Computed values

Crystal	Symmetry	Functional	Result
triclinic CuMn3Cr2(PO4)6	P1, triclinic	r2SCAN+U	P 3p orbital occupancy per atom 1.0; centre of gravity of the occupied P 3p states with respect to the top of the valence band -6.11 eV; O 2p orbital occupancy per atom 5.0; centre of gravity of the occupied O 2p states with respect to the top of the valence band -3.97 eV
AcCmN2	R-3m	DFT (r2SCAN)	occupation number n_5f per Cm atom 7.1; centroid of the occupied Cm 5f PDOS (EF = 0) -2.34 eV; N 2p orbital occupancy per atom 4.0; barycentre of the filled part of the N 2p band referenced to the Fermi energy -1.87 eV
tetragonal TiAg3	P4/nmm, tetragonal	DFT (r2SCAN)	Ti 3d orbital occupancy per atom 2.9; barycentre of the filled part of the Ti 3d band referenced to the Fermi energy -1.30 eV; Ag 4d orbital occupancy per atom 9.9; barycentre of the filled part of the Ag 4d band referenced to the Fermi energy -4.86 eV
monoclinic Fr3(SO4)2	C2/m, monoclinic	DFT (r2SCAN)	S 3p orbital occupancy per atom 1.2; centre of gravity of the occupied S 3p states with respect to the top of the valence band -5.79 eV; O 2p orbital occupancy per atom 4.9; centre of gravity of the occupied O 2p states with respect to the top of the valence band -2.64 eV
monoclinic C5H7BClNO2	Pc, monoclinic	r2SCAN+rVV10	C 2p orbital occupancy per atom 2.8; centre of gravity of the occupied C 2p states with respect to the top of the valence band -4.36 eV; H 1s orbital occupancy per atom 0.6; centre of gravity of the occupied H 1s states with respect to the top of the valence band -5.78 eV; B 2p orbital occupancy per atom 1.3; centre of gravity of the occupied B 2p states with respect to the top of the valence band -4.36 eV
monoclinic C2H6BaN8O4	C2/c, monoclinic	r2SCAN+rVV10	Ba 5p orbital occupancy per atom 6.0; centre of gravity of the occupied Ba 5p states with respect to the top of the valence band -10.76 eV; C 2p orbital occupancy per atom 1.9; centre of gravity of the occupied C 2p states with respect to the top of the valence band -6.54 eV; O 2p orbital occupancy per atom 4.9; centre of gravity of the occupied O 2p states with respect to the top of the valence band -3.72 eV
tetragonal LaAuH	P4/nmm, tetragonal	DFT (r2SCAN)	H 1s orbital occupancy per atom 1.1; barycentre of the filled part of the H 1s band referenced to the Fermi energy -4.40 eV
CsLaO2	P63/mmc	DFT (r2SCAN)	Cs 5p orbital occupancy per atom 5.9; centre of gravity of the occupied Cs 5p states with respect to the top of the valence band -7.89 eV; La 5d orbital occupancy per atom 1.2; centre of gravity of the occupied La 5d states with respect to the top of the valence band -1.32 eV; La 4f orbital occupancy per atom 0.2; centre of gravity of the occupied La 4f states with respect to the top of the valence band -0.51 eV
hexagonal BaNi2Ga9	P6/mmm, hexagonal	DFT (r2SCAN)	Ba 5p orbital occupancy per atom 5.9; barycentre of the filled part of the Ba 5p band referenced to the Fermi energy -14.38 eV; Ni 3d orbital occupancy per atom 8.8; barycentre of the filled part of the Ni 3d band referenced to the Fermi energy -2.98 eV; Ga 4s orbital occupancy per atom 1.2; barycentre of the filled part of the Ga 4s band referenced to the Fermi energy -6.52 eV
Ba2Cu2SbP	P-6m2	r2SCAN+rVV10	Ba 5p orbital occupancy per atom 6.0; barycentre of the filled part of the Ba 5p band referenced to the Fermi energy -13.94 eV; Cu 3d orbital occupancy per atom 9.8; barycentre of the filled part of the Cu 3d band referenced to the Fermi energy -3.20 eV; Sb 5s orbital occupancy per atom 1.7; barycentre of the filled part of the Sb 5s band referenced to the Fermi energy -9.56 eV
hexagonal Sc4SiC2Sb	P-6m2, hexagonal	DFT (r2SCAN)	Sc 3d orbital occupancy per atom 1.7; Si 3p orbital occupancy per atom 3.0; barycentre of the filled part of the Si 3p band referenced to the Fermi energy -2.01 eV; C 2p orbital occupancy per atom 3.5; barycentre of the filled part of the C 2p band referenced to the Fermi energy -2.04 eV; Sb 5s orbital occupancy per atom 1.7
C17H16O3	Pc	r2SCAN+rVV10	C 2p orbital occupancy per atom 2.8; centre of gravity of the occupied C 2p states with respect to the top of the valence band -5.22 eV; H 1s orbital occupancy per atom 0.7; centre of gravity of the occupied H 1s states with respect to the top of the valence band -5.81 eV; O 2p orbital occupancy per atom 4.3; centre of gravity of the occupied O 2p states with respect to the top of the valence band -4.92 eV